DFT results

hybrid DFT (HSE06) predicts that Ge incorporated on the Fe sublattice in LiLa₂FeO₆ (R3̄) (1 in 4) (remark: not the ground state) has a substitution energy of 0.28 eV.

hybrid DFT (HSE06) predicts that Hf incorporated on the Ti sublattice in CuTi₂Te₄ (I4₁/amd) (1 in 8) (remark: doubtful: it includes the strain energy of another functional's geometry) has a substitution energy of -1.02 eV.

DFT (PBEsol) predicts that a neutral Pd-on-Au antisite in Fe2Pd5Au (Pbam) (32-atom cell, from the pure elements) has a formation enthalpy of -0.11 eV.

DFT (r2SCAN) predicts that a neutral Pd interstitial in SrPd₂Bi₂ (P1̄) (30-atom cell, from the pure elements) has a formation enthalpy of 0.02 eV.

optB88-vdW predicts that a (001)-oriented film of Rh₄Pd (about 14 Å thick ({110} on the underlying cubic axes)) has a workfunction of 4.83 eV.

hybrid DFT (HSE06) gives Zr2AgAl (P4/mmm) a density of states N(E) averaged over approximately E_F ± 0.4 eV of 0.648 states/eV per atom.

DFT (PBEsol) gives Rh₄Bi₃PS₄ (R3) a formation energy of -0.49 eV atom⁻¹.

PET-OMAD-S (machine-learned potential) predicts that Sn₄SbP₂ (R3̄m) has a volume per atom of 24.4 Å^3/atom.

DFT (PBEsol) gives Hf₃Zr₄TaN₈ (P3m1) a formation energy of -1.85 eV atom⁻¹.

DFT (PBEsol) predicts that the (001) surface of Ru5Ir6Co (Immm) (5.7 Å film) has a density of states N(E) averaged over approximately E_F ± 0.2 eV of 1.502 states/eV per atom, a spin polarization ratio near the Fermi energy of -8.84 % and a largest on-site spin moment of 1.141 Bohr magnetons.

r2SCAN+SOC predicts that full-Heusler MgPd₂Sb(110) (4.6 Å film) has an E_surf of 0.75 J m⁻².

DFT (LDA) predicts that a sheet of Sn3ZnO4 (Amm2) (1 layer) (remark: doubtful: it includes the strain energy of another functional's geometry) has a formation energy of -1.24 eV atom⁻¹.

DFT (r2SCAN) gives K incorporated on the Ba sublattice (10-fold site) in barium iridate (C2/c) (1 in 6) a lattice parameter a of 5.728 angstrom, a unit-cell parameter b of 9.881 angstrom, a unit-cell parameter c of 14.32 angstrom, an average distance from the dopant site to its 10 nearest neighbors of 2.843 angstrom and a ΔV/V (per-atom volumes) of -1.129 %.

AM05 gives a (112̄0)-oriented film of HgSnBi₂ (about 9 Å thick ({110} on the underlying cubic axes), with Zn for the outermost Hg) (remark: doubtful) a density of states N(E) averaged over approximately E_F ± 0.2 eV of 0.555 states/eV per atom.

LDA+U predicts that Sr3FeSn2O9 (P-3m1) has a total magnetic moment per atom of 0.27 Bohr magnetons per atom.

Measurements on undoped SiO2 (phase not stated) find a band gap of 9.0 eV (300 K). r2SCANh gives H incorporated on the O sublattice (site 3 of 8) in silica (P1) (1 in 32) (remark: doubtful) a calculated maximum gap around the Fermi energy of 3.402 eV.